Computed values

Formula & Symmetry & System & Method & Strain energy [meV atom⁻¹] & Uniaxial stress σ (positive in tension) [GPa] \\
\hline
Hf6CoSe2 & P-62m & +2.4% uniaxial strain along [1-100] & MACE-MPA-0 (machine-learned potential) & 3.555 & 2.542 \\